{"formula": "gaseous SnMe3(NCO)⁺", "case": "doublet, cation of: (isocyanato)trimethyltin", "xc": "ωB97X-D3(BJ)", "highest Hirshfeld spin population among the methyl ligands": 0.70, "Hirshfeld spin population on the isocyanato ligand": 0.07}
{"formula": "gaseous ZnMe2(NH3)⁺", "case": "doublet, cation of: amminedimethylzinc", "xc": "ωB97X-D3(BJ)", "highest Hirshfeld spin population among the methyl ligands": 0.68, "Hirshfeld spin population on the NH3 ligand": 0.01}
{"formula": "gaseous AlMe3(CO)⁺", "case": "doublet, cation of: carbonyltrimethylaluminium", "xc": "ωB97X-D3(BJ)", "highest Hirshfeld spin population among the methyl ligands": 0.75, "spin population (Hirshfeld) of coordinated CO": 0.01}
{"formula": "gaseous GaMe3(OH2)⁺", "case": "doublet, cation of: aquatrimethylgallium", "xc": "ωB97X-D3(BJ)", "highest Hirshfeld spin population among the methyl ligands": 0.76, "Hirshfeld spin population on the aqua ligand": 0.01}
{"formula": "gaseous SiMe3(OMe)⁺", "case": "doublet, cation of: methoxytrimethylsilane", "xc": "ωB97X-D3(BJ)", "highest Hirshfeld spin population among the methyl ligands": 0.63, "OCH3 group spin population (Hirshfeld)": 0.15}
{"formula": "gaseous AlMe3(NCMe)⁺", "case": "doublet, cation of: (acetonitrile)trimethylaluminium", "xc": "ωB97X-D3(BJ)", "highest Hirshfeld spin population among the methyl ligands": 0.76, "Hirshfeld spin population on the acetonitrile ligand": 0.01}
{"formula": "gaseous SiMe2(OH)2⁺", "case": "doublet, cation of: dihydroxydimethylsilane", "xc": "ωB97X-D3(BJ)", "highest Hirshfeld spin population among the methyl ligands": 0.65, "Hirshfeld spin density on each hydroxide ligand": 0.05}
{"formula": "gaseous SiMe2Cl2⁺", "case": "doublet, cation of: dichlorodimethylsilane", "xc": "ωB97X-D3(BJ)", "highest Hirshfeld spin population among the methyl ligands": 0.62, "Hirshfeld spin population on each Cl atom": 0.08}
{"formula": "gaseous GaMe3(NH3)⁺", "case": "doublet, cation of: amminetrimethylgallium", "xc": "ωB97X-D3(BJ)", "highest Hirshfeld spin population among the methyl ligands": 0.76, "Hirshfeld spin population on the NH3 ligand": 0.01}
{"formula": "gaseous SiMe3(OH)⁺", "case": "doublet, cation of: hydroxytrimethylsilane", "xc": "ωB97X-D3(BJ)", "highest Hirshfeld spin population among the methyl ligands": 0.67, "unpaired spin population on the hydroxyl ligand from Hirshfeld analysis": 0.07}
{"formula": "gaseous InMe2(OSiMe3)⁺", "case": "doublet, cation of: dimethyl(trimethylsiloxo)indium", "xc": "ωB97X-D3(BJ)", "highest Hirshfeld spin population among the methyl ligands": 0.75, "Hirshfeld spin population on the trimethylsiloxo ligand": 0.07}
{"formula": "gaseous BMe2(OAc)⁺", "case": "doublet, cation of: (acetato)dimethylborane", "xc": "ωB97X-D3(BJ)", "highest Hirshfeld spin population among the methyl ligands": 0.38, "Hirshfeld spin population on the acetato ligand": 0.05}
{"formula": "gaseous BMe2Br⁺", "case": "doublet, cation of: bromodimethylborane", "xc": "ωB97X-D3(BJ)", "highest Hirshfeld spin population among the methyl ligands": 0.29, "Hirshfeld atomic spin population of bromine": 0.61}
{"formula": "gaseous AlMe3(OH2)⁻", "case": "doublet, anion of: aquatrimethylaluminium", "xc": "ωB97X-D3(BJ)", "remark": "more diffuse functions might bind the anion more", "highest Hirshfeld spin population among the methyl ligands": 0.06, "Hirshfeld spin population on the aqua ligand": 0.44}
{"formula": "gaseous SnMe3(NCO)⁻", "case": "doublet, anion of: (isocyanato)trimethyltin", "xc": "ωB97X-D3(BJ)", "highest Hirshfeld spin population among the methyl ligands": 0.20, "Hirshfeld spin population on the isocyanato ligand": 0.15}
{"formula": "gaseous InMe3(py)⁺", "case": "doublet, cation of: trimethyl(pyridine)indium", "xc": "ωB97X-D3(BJ)", "highest Hirshfeld spin population among the methyl ligands": 0.81, "Hirshfeld spin population on the pyridine ligand": 0.01}
{"formula": "gaseous GaMe3(AsH3)⁺", "case": "doublet, cation of: (arsine)trimethylgallium", "xc": "ωB97X-D3(BJ)", "highest Hirshfeld spin population among the methyl ligands": 0.76, "Hirshfeld spin population on the arsine ligand": 0.01}
{"formula": "gaseous BMe2(OSiMe3)⁺", "case": "doublet, cation of: dimethyl(trimethylsiloxy)borane", "xc": "ωB97X-D3(BJ)", "highest Hirshfeld spin population among the methyl ligands": 0.40, "Hirshfeld spin population on the trimethylsiloxo ligand": 0.25}
{"formula": "gaseous AlMe3(py)⁺", "case": "doublet, cation of: trimethyl(pyridine)aluminium", "xc": "ωB97X-D3(BJ)", "highest Hirshfeld spin population among the methyl ligands": 0.78, "Hirshfeld spin population on the pyridine ligand": 0.01}
{"formula": "gaseous AlMe2(OH)⁺", "case": "doublet, cation of: hydroxodimethylaluminium", "xc": "ωB97X-D3(BJ)", "highest Hirshfeld spin population among the methyl ligands": 0.69, "unpaired spin population on the hydroxyl ligand from Hirshfeld analysis": 0.02}
{"formula": "gaseous AlMe3(PH3)⁺", "case": "doublet, cation of: trimethyl(phosphine)aluminium", "xc": "ωB97X-D3(BJ)", "highest Hirshfeld spin population among the methyl ligands": 0.76, "Hirshfeld spin population on the PH₃ ligand": 0.01}
{"formula": "gaseous SnMe3(O2CH)⁺", "case": "doublet, cation of: (formato)trimethyltin", "xc": "ωB97X-D3(BJ)", "highest Hirshfeld spin population among the methyl ligands": 0.76, "Hirshfeld spin population on the formato ligand": 0.03}